compound  symmetry  case  method  result
rhombohedral Rb2KMn3Br9  R-3m  -  r²SCAN+U+rVV10  in-plane (ab) hole effective mass 2.4 m_0
ThAu2In  Fm-3m  -  DFT-r2SCAN  L* 76; colour parameter a* 12; colour coordinate b* 13; C* value in CIELAB color space 18
tetragonal ordered CaAu2Ga0.5Al1.5  P-4m2  -  DFT-r2SCAN  g(EF) 0.38 per eV per atom
monoclinic Cs2Pb2Te3  C2/c  -  r²SCAN+rVV10  V/N 43 Å³/atom
orthorhombic Na4Ag2BiP  Amm2  -  r²SCAN shifted to the HSE06 gap  n(0) 3.23; electronic part of the relative permittivity (εel) 10.4; n(589 nm) 3.89; optical birefringence (λ → ∞) 0.743; double refraction for 589 nm light 1.700; energy at which direct absorption first reaches 1 per micrometre 1.46 eV
BaRh2BiSb  P21/m  -  DFT-r2SCAN  Im ε_inter at ħω = 0.5 eV 63; Im ε_inter at ħω = 0.75 eV 48; Im ε_inter at ħω = 1 eV 29; Im ε_inter at ħω = 1.25 eV 27; Im ε_inter at ħω = 1.5 eV 17; Im ε_inter at ħω = 2 eV 12
monoclinic C11H8FN3O  Pc  -  r²SCAN+rVV10  electric field gradient Vzz at O -15.5 ×10²¹ V/m²; (Vxx − Vyy)/Vzz at the O site 0.20; O quadrupolar coupling magnitude 9.57 MHz; highest pure quadrupole resonance frequency of oxygen 2.85 MHz; electric field gradient Vzz at F 26.9 ×10²¹ V/m²; (Vxx − Vyy)/Vzz at the F site 0.17
RaEuSi4N7  P63mc  -  DFT-r2SCAN  net magnetic moment μ 0.5 Bohr magnetons per atom
Na2CoU2(C2O4)6·4H2O  P-1  -  r²SCAN+U  net magnetization 0.14 T
V6IrSn  Pm-3  193Ir Mössbauer spectrum  DFT-r2SCAN  Ir Mössbauer shift δ (w.r.t. Ir metal) 2.21 mm/s; iridium quadrupole splitting Δ 0.00 mm/s
PdAu3  Pmmn  -  DFT-r2SCAN  reflectance (λ = 450 nm) 51 %; reflectance (λ = 550 nm) 56 %; reflectance (λ = 633 nm) 58 %; reflectance (λ = 650 nm) 58 %
MgRhAg2  P4/mmm  -  DFT-r2SCAN  L* 78; colour parameter a* 3; colour coordinate b* 0.00; C* value in CIELAB color space 3
Co2Al  Cmcm  -  DFT-r2SCAN  ε1 at 633 nm -3.3; ε2 at 633 nm 15
orthorhombic ZnGeN2  Pna21  -  DFT-r2SCAN  B0 186 GPa
rhombohedral RbCr(CO3)2  R-3  -  r²SCAN+U shifted to the HSE06 gap  energy at which direct absorption first reaches 1 per micrometre 4.78 eV; computed absorption onset energy minus bandgap 0.09 eV; energy at which direct absorption first reaches 10 per micrometre 4.84 eV; direct contribution to the absorption coefficient at 589 nm 0.00 per μm; η_max of an ideal 0.5 μm thick solar cell (direct transitions only) 0.0 %
tetragonal GdNiBC  P4/nmm  -  DFT-r2SCAN  L* 75; colour parameter a* -2; colour coordinate b* 3; C* value in CIELAB color space 3
tetragonal Ba2Au3Sn4Bi  P-4m2  -  DFT-r2SCAN  reflectance (λ = 450 nm) 56 %; reflectance (λ = 550 nm) 57 %; reflectance (λ = 633 nm) 59 %; reflectance (λ = 650 nm) 59 %
cubic LaAuSn  F-43m  -  DFT-r2SCAN  me* 0.35 m_0
monoclinic Sr2Ni2Ge  C2/c  -  DFT-r2SCAN  ε1 at 633 nm -1.8; ε2 at 633 nm 15
CeCdTl  P63/mmc  -  DFT-r2SCAN  net magnetic moment μ 0.0 Bohr magnetons per atom
gillespite I (BaFeSi4O10)  -  -  r²SCAN+U  average QTAIM atomic volume of Ba 24.6 Å³; average QTAIM atomic volume of Fe 16.0 Å³; average QTAIM atomic volume of Si 2.7 Å³; average QTAIM atomic volume of O 17.7 Å³
monoclinic Sn3GeO5  P21  -  r²SCAN with spin–orbit coupling  spin splitting of the valence band 0.00 meV; α (VB spin splitting) 0.07 eV Å; magnitude of the conduction-band spin splitting 20 meV
tetragonal Zr2RhAu3  P4mm  -  DFT-r2SCAN  Zr 4d partial density of states at the Fermi level per eV per Zr atom 0.75; Rh 4d partial density of states at the Fermi level per eV per Rh atom 0.64; Au 5d partial density of states at the Fermi level per eV per Au atom 0.053
rhombohedral Nb2O3F3  R-3m  -  DFT-r2SCAN  O quadrupolar coupling magnitude 0.828 MHz; highest pure quadrupole resonance frequency of oxygen 0.247 MHz; electric field gradient Vzz at F 8.51 ×10²¹ V/m²; (Vxx − Vyy)/Vzz at the F site 0.02
orthorhombic Pt3Cu2Ga  Cmmm  -  DFT-r2SCAN  ε1 at 633 nm -4.2; ε2 at 633 nm 18
hexagonal YAgIn  P-62m  -  DFT-r2SCAN  position of the reflectivity dip 460 nm; R at the reflectance dip 45 %
LiUI4Cl2  C2  -  r²SCAN+rVV10  electron effective mass along b 9.5 m_0; effective mass of electrons at an angle of 3° to the crystallographic a axis 25 m_0
KH2At  P21/m  -  r²SCAN+rVV10  formation energy -0.7 eV/atom
monoclinic Tl5ScS4  C2/m  -  r²SCAN+rVV10  m* of holes at 23° from the normal to (001) 0.31 m_0; hole effective mass along b 0.74 m_0; hole effective mass at 2° from [10−1] 0.94 m_0
rhombohedral ordered Ba0.5Ca0.5Se  R-3m  -  r²SCAN+rVV10  V/N 31 Å³/atom
barite-type cesium perchlorate  -  -  DFT-r2SCAN  average QTAIM atomic volume of Cs 36.1 Å³; average QTAIM atomic volume of Cl 5.5 Å³; average QTAIM atomic volume of O 17.9 Å³
tetragonal PrNi2Ge2  I4/mmm  -  DFT-r2SCAN  shortest Ni–Ge distance 2.36 angstrom; shortest Pr–Ge distance 3.21 angstrom